DFT results

When a neutral S vacancy defect in Sb8Se9S3 (P-1) (S-rich) is calculated with r2SCAN+rVV10, the energy of formation is 1.6 eV.
We ran r2SCAN+rVV10 on a neutral Se vacancy defect in AgInSnSe4 (I-4) (Se-rich) and found that its energy of formation is 1.8 eV.
We ran DFT (r2SCAN) on a neutral Ga vacancy defect in LaPt3Ga2 (P6/mmm) (Ga-rich) and found that its energy of formation is 1.3 eV.
When a neutral Ga vacancy defect in Cr4OsGaC2 (P-6m2) (Ga-rich) is calculated with DFT (PBEsol), the energy of formation is 1.1 eV.
When a neutral Te vacancy defect in AgGaSnTe4 (I-4) (Te-rich) is calculated with r2SCAN+rVV10, the energy of formation is 1.6 eV.
We ran r2SCAN+rVV10 on a neutral Te vacancy defect in Cd4TeSe3 (Pmm2) (Te-rich) and found that its energy of formation is 2.6 eV.
When a neutral N vacancy defect in delta′-Ti2N (N-rich) is calculated with DFT (r2SCAN), the energy of formation is 4.9 eV.
We ran DFT (r2SCAN) on a neutral O vacancy defect in Ti6O7 (P-1) (O-rich) and found that its energy of formation is 5.1 eV.
We ran r2SCAN+rVV10 on a neutral Te vacancy defect in KAgTe (P4/nmm) (Te-rich) and found that its energy of formation is 2.7 eV.
When a neutral N vacancy in Li2ThN2 (P-3m1) (N-rich) is calculated with DFT (r2SCAN), the energy of formation is 4.4 eV.
We ran r2SCAN+U on a neutral O vacancy in Ni5ZrO4(BO3)2 (Pnma) (O-rich) and found that its energy of formation is 5.4 eV.
We ran DFT (r2SCAN) on a neutral Cu vacancy in sulvanite Cu3VS4 (P-43m) (Cu-rich) and found that its energy of formation is 1.3 eV.
When a neutral O vacancy defect in Ba2MgUO6 (Fm-3m) (O-rich) is calculated with DFT (r2SCAN), the energy of formation is 4.7 eV.
When a neutral Te vacancy defect in InGeTe (R-3m) (Te-rich) is calculated with r2SCAN+rVV10, the energy of formation is 1.9 eV.
When a neutral O vacancy defect in Zn2FeCr3O8 (R-3m) (O-rich) is calculated with r2SCAN+U, the energy of formation is 5.3 eV.
When a neutral O vacancy defect in NiTaO4 (I41md) (O-rich) is calculated with r2SCAN+U, the energy of formation is 1.1 eV.
When a neutral Se vacancy defect in In2GeSe2 (P-3m1) (Se-rich) is calculated with r2SCAN+rVV10, the energy of formation is 2.6 eV.
We ran DFT (r2SCAN) on a neutral O vacancy defect in rutile GeO2 (O-rich) and found that its energy of formation is 5.0 eV.
We ran DFT (r2SCAN) on a neutral N vacancy defect in HfTiN2 (R-3m) (N-rich) and found that its energy of formation is 3.4 eV.
We ran r2SCANh on a neutral N vacancy defect in Ga3SiCN3 (Pm) (N-rich) and found that its energy of formation is 4.4 eV.
We ran DFT (r2SCAN) on a neutral O vacancy defect in CdSn3Nb2O9 (Cm) (O-rich) and found that its energy of formation is 3.2 eV.
We ran r2SCAN+U on a neutral Mn vacancy defect in BaMn2Si2O7 (C2/c) (Mn-rich) and found that its energy of formation is 3.8 eV.
When a neutral N vacancy defect in Sr2Ca2In2N (I41/amd) (N-rich) is calculated with DFT (r2SCAN), the energy of formation is 2.7 eV.
We ran DFT (r2SCAN) on a neutral O vacancy defect in Dy4Ti3SnO14 (R-3m) (O-rich) and found that its energy of formation is 4.4 eV.